compound & case & method & remark & result \\
\hline
Ge(100)-(2×1), with one H on each dimer atom & etch step (*Ge)2(*GeH)Ge(OCH3) + HCl(g) → (*Ge)2GeCl(OCH3) + *GeH2 (HCl breaking the Ge-Ge dimer bond), 1.28 nm² cell & RPBE//r²SCAN+rVV10 & r2SCAN+rVV10 missed its lab check on barriers & E_TS (relative to separated reactants) 1.40 eV; ΔE‡_rev 1.38 eV \\
amorphous ZrO2 & reaction Zr-O + H2S → Zr-SH + H-O of one molecule with one Zr-O bond, at one 2.04 Å bond picked as typical, with the attacked Zr bonded to 6 O, and the leaving O to 3 Zr at angles of 106° and 142° to the bond & rev-vdW-DF2 on r²SCAN+rVV10 geometries & barely checked against measurements; a learned potential made the glass; other bonds change too; probably about 0.2 eV too low, to judge by coupled cluster on molecules; the search is unsure in glasses with a metal; the attacked bond doesn't fully break & E(TS) − E(free molecule) − E(empty glass) 2.83 eV; barrier to reaction from the molecule's energetically most favourable state beside the bond 0.68 eV \\
amorphous Si₂N₂O with NH₂, OH and NH surface densities of 1.7, 3.4 and 3.4 nm⁻², respectively & etch step (*NH)2(*O)SiF + HCl(g) → (*NH)(*O)SiClF + *NH2 (HCl breaking the Si-N back bond), at the Si that starts bonded to F at 1.59, O at 1.64, N at 1.69 and N at 1.71 Å, whose 1.71 Å bond breaks, 1.18 nm² cell & RPBE//r²SCAN+rVV10 & r2SCAN+rVV10 missed its lab check on barriers; a higher saddle may lie on the way; its edge-sharing tetrahedra may be unusually reactive; one patch of a glass that a learned potential made; one site of one small amorphous model; the saddle covers only a later part of the step; the surface is metastable, as it has a lower form & E_TS (relative to separated reactants) 0.61 eV \\
non-crystalline SiOCN with 11 atom % H (represented by Si₄₀O₄₀N₁₈C₁₀H₁₄) & reaction Si-N + HBr → Si-Br + H-N of one molecule with one Si-N bond, mean over 3 typical bonds & r²SCAN on r²SCAN+rVV10 geometries & barely checked against measurements; the glass is a bond-switching model; probably about 0.2 eV too low, to judge by coupled cluster on molecules; many such bonds gave no path; at some sites the attacked bond doesn't fully break & E(TS) − E(free molecule) − E(empty glass) 2.03 eV; barrier to reaction from the molecule's energetically most favourable state beside the bond 2.22 eV \\
Si(100)-(2×1), with one H on each dimer atom & etch step (*Si)SiCl3 + Cl(g) → *Si• + SiCl4(g) (Cl• breaking the last Si-Si back bond; once the site has reacted with 2 HCl), 1.18 nm² cell & HSE06-D3(BJ)//r²SCAN+rVV10 & this method missed its lab check on barriers; a barrierless path may exist; its electronic state is in doubt; semilocal DFT tends to lower or remove radicals' barriers; the path was followed in a higher electronic state; without the halogen atom's spin-orbit coupling & E_TS relative to the separated reactants 0.28 eV \\
3C-SiC(001) (2×1), H-covered apart from the site & reaction H(g) + NH2* → NH* + H2(g) (abstraction by a radical) at a surface Si atom, a neighbouring Si bears H, 1.52 nm² cell & RPBE//r²SCAN+rVV10 & r2SCAN+rVV10 missed its lab check on barriers & TS energy vs. separated reactants 0.28 eV; barrier for the back reaction of the adsorbed products 0.62 eV \\
α-cristobalite SiO₂(101) at a surface fluorine density of 4.9 nm⁻² & etch step (*O)SiF3 + Cl(g) → *O• + SiClF3(g) (Cl• breaking the last Si-O back bond, from the Si side; once the site has reacted with 2 HF), 1.63 nm² cell & HSE06-D3(BJ)//r²SCAN+rVV10 & this method missed its lab check on barriers; semilocal DFT tends to lower or remove radicals' barriers; without the halogen atom's spin-orbit coupling & E_TS relative to the separated reactants 1.49 eV \\
non-crystalline CaMgSi₂O₆ & reaction Si-O + NH3 → Si-NH2 + H-O of one molecule with one Si-O bond, at one 1.62 Å bond picked for a low transition state, with the attacked Si bonded to 4 O, and the leaving O to 1 Si, 2 Mg and 1 Ca at angles of 77°, 96° and 147° to the bond & PBE0-D3(BJ) on r²SCAN+rVV10 geometries & barely checked against measurements; a learned potential made the glass; other bonds change too; probably about 0.2 eV too low, to judge by coupled cluster on molecules; the search is unsure in glasses with a metal; the highest of 3 saddles; the attacked bond doesn't fully break & E(TS) − E(free molecule) − E(empty glass) 1.04 eV \\